## La2AgGa (P4/mmm, #123), P = 6 GPa
DFT-PBEsol results
volume: 23.7 Å³/atom

## AlB3N4 (Pm, #6), +1% uniaxial deformation along [100]
rev-vdW-DF2 results
volume: 7.7 Å³/atom

## Ca2HgSb (Fm-3m, #225), under biaxial strain of +2% in the (111) plane
PET-OMat-S (machine-learned potential) results
volume: 29.0 Å³/atom

## MgZnO2 (C2/m, #12)
MACE-MPA-0 (machine-learned potential) results
volume: 9.9 Å³/atom

## Al4Se3S (P3m1)
PET-OMat-S+D3(BJ) (machine-learned potential) results
volume: 23.7 Å³/atom

## SnGe2SiO8 (P3, #143)
DFT-PBE results
volume: 18.9 Å³/atom

## Ba2ZrTe4 (I4/mmm, #139)
RPBE results
volume: 40.2 Å³/atom

## Mn2CoAgSb2 (R3m, #160), -2% uniaxial deformation along [11-20]
MACE-MPA-0 (machine-learned potential) results
volume: 19.3 Å³/atom